{"compound": "Pt₅PdTe₄S₈", "space_group": "No. 1", "method": "r2SCAN+D3(BJ)", "average distance from Te to its 3 nearest neighbors [Å]": 2.622}
{"compound": "Sn₂TiTe₅Se", "space_group": "No. 8", "method": "rev-vdW-DF2", "average distance from Te to its 3 nearest neighbors [Å]": 2.963}
{"compound": "CsRbAg6Te2S2", "space_group": "Cm", "method": "HSE06 hybrid DFT", "average distance from Te to its 3 nearest neighbors [Å]": 2.649, "average distance from S to its 3 nearest neighbors [Å]": 2.409}
{"compound": "Sn2Ge4Te5S", "space_group": "Pm", "method": "DFT (PBEsol)", "average distance from Te to its 3 nearest neighbors [Å]": 2.827, "average distance from S to its 3 nearest neighbors [Å]": 2.550}
{"compound": "Bi₂Te₂Se", "space_group": "No. 8", "method": "r2SCAN+D3(BJ)", "average distance from Te to its 3 nearest neighbors [Å]": 3.082, "average distance from Se to its 3 nearest neighbors [Å]": 3.011}
{"compound": "Pt₂Se₃Te", "space_group": "No. 12", "method": "rev-vdW-DF2", "average distance from Te to its 3 nearest neighbors [Å]": 2.658}
{"compound": "Zr3S2TeSe3", "space_group": "P1", "method": "r2SCAN+D3(BJ)", "average distance from Te to its 3 nearest neighbors [Å]": 2.904}
{"compound": "GaAlSTe₂", "space_group": "No. 9", "method": "r2SCAN meta-GGA", "average distance from Te to its 3 nearest neighbors [Å]": 2.661}
{"compound": "Ta₂WTeS₅", "space_group": "No. 8", "method": "r2SCAN+D3(BJ)", "average distance from Te to its 3 nearest neighbors [Å]": 2.872, "average distance from S to its 3 nearest neighbors [Å]": 2.450}
{"compound": "Ta₂WTe₄S₂", "space_group": "No. 8", "method": "r2SCAN+D3(BJ)", "average distance from Te to its 3 nearest neighbors [Å]": 2.783, "average distance from S to its 3 nearest neighbors [Å]": 2.472}
{"compound": "Sb₁₆Te₅Se", "space_group": "No. 10", "method": "r2SCAN+rVV10", "average distance from Te to its 3 nearest neighbors [Å]": 3.034, "average distance from Se to its 3 nearest neighbors [Å]": 3.042}
{"compound": "Bi₄TeSe₃S₂", "space_group": "No. 8", "method": "HSE06+D3", "average distance from Te to its 3 nearest neighbors [Å]": 3.001, "average distance from Se to its 3 nearest neighbors [Å]": 2.835}